We ran r²SCAN on BiCoS2 [R-3m] and found that its per-atom electron population of the occupied S(3p) states is 4.5 and its sulfur 3p band centre (filled states only, Fermi level at zero) is -4.11 eV.

We ran r2SCAN+rVV10 on Na2LiLaI6 [R3, No. 146] and found that its ⟨q_Bader⟩(Na) is 0.86 e, its ⟨q_Bader⟩(Li) is 0.92 e, its ⟨q_Bader⟩(La) is 1.89 e and its ⟨q_Bader⟩(I) is -0.76 e.

When Zr4PN2S [P-6m2] is calculated with r²SCAN, the formation energy per atom is -1.74 eV atom⁻¹.

When kesterite Ag2ZnGeS4 [I-4] is calculated with r²SCAN, the pressure derivative of the band gap is 40.9 meV/GPa, the computed bandgap volume deformation potential αV is -2.69 eV, the computed derivative of the smallest direct gap with respect to ln V is -2.69 eV and the bulk modulus −V(∂P/∂V) is 65.9 GPa.

When La7AsP5 [Cmcm, No. 63] is calculated with r2SCAN+rVV10, the mean La Bader volume is 24.6 Å3, the mean As Bader volume is 39.6 Å3 and the mean P Bader volume is 32.3 Å3.

We ran r²SCAN on Ti5TaIn4 [P4/mmm, No. 123] and found that its per-atom electron population of the occupied Ti(3d) states is 2.9, its titanium 3d band centre (filled states only, Fermi level at zero) is -1.44 eV, its per-atom electron population of the occupied Ta(5d) states is 4.0, its tantalum 5d band centre (filled states only, Fermi level at zero) is -2.09 eV, its per-atom electron population of the occupied In(5s) states is 1.1 and its indium 5s band centre (filled states only, Fermi level at zero) is -6.35 eV.

When BaRhZn3 [C2/m, No. 12] is calculated with r²SCAN, the per-atom electron population of the occupied Ba(5p) states is 6.0, the barium 5p band centre (filled states only, Fermi level at zero) is -14.03 eV, the per-atom electron population of the occupied Rh(4d) states is 8.9, the rhodium 4d band centre (filled states only, Fermi level at zero) is -2.23 eV, the per-atom electron population of the occupied Zn(3d) states is 10 and the zinc 3d band centre (filled states only, Fermi level at zero) is -7.41 eV.

We ran r²SCAN on AuInF6 [P41212, No. 92] and found that its per-atom electron population of the occupied F(2p) states is 5.5 and its barycentre of the filled part of the F 2p band referenced to the valence band edge Ev is -2.46 eV.

When Pt3Ge2 [Pnma, No. 62] is calculated with r²SCAN, the formation energy per atom is -0.44 eV atom⁻¹.

We ran r2SCAN+rVV10 on C13H15NO5 [P-1] and found that its computed minimum direct band gap is 2.77 eV.

We ran r2SCAN+U on MnWO4 [P2/c] and found that its electric field gradient (EFG) Vzz at manganese nuclei is 1.82 ×10²¹ V/m², its Mn quadrupolar asymmetry parameter ηQ is 0.41, its Mn quadrupolar coupling magnitude is 14.6 MHz, its highest-frequency Mn NQR line is 4.23 MHz, its electric field gradient (EFG) Vzz at tungsten nuclei is 17.1 ×10²¹ V/m² and its W quadrupolar asymmetry parameter ηQ is 0.66.

We ran r2SCAN shifted to the HSE06 gap on BaIn2O4 [P21/m, No. 11] and found that its nb(589 nm) is 1.95, its refractive index at 589 nm normal to the ab plane is 1.97 and its refractive index for 589 nm light polarised parallel to the a-axis is 1.98.